Calculated properties

formula & space group & method & remark & result \\
\hline
SrCd3 & P63/mmc & r2SCAN & - & volumetric mass density 6.40 g/cm³; cohesive energy 1.52 eV/atom; total density of states (TDOS) at EF 0.47 per eV per atom \\
Sr4Al6O11Te & #8 & r2SCAN with independent particles and HSE06's gap, where absorption reaches 1 per μm & by direct transitions alone, 0.36 eV above the indirect gap & photon energy at which the absorption coefficient reaches 1 μm⁻¹ 4.07 eV \\
Li2AgBiSe3 (lithium silver bismuth selenide) & #2 & r2SCAN+rVV10 & - & largest Brillouin scattering figure of merit n⁷p²/ρv 1536.9 10⁻⁹ m² s/kg; mean refractive index change per unit pressure 12.62 10⁻³ per GPa; stress-optical constant C_max 50.04 per TPa; highest AO figure of merit for longitudinal acoustic waves 29.8 10⁻¹⁵ s³/kg \\
Hf3ZrP4 & P3m1 & r2SCAN & - & cell volume per atom 18.1 Å³ per atom \\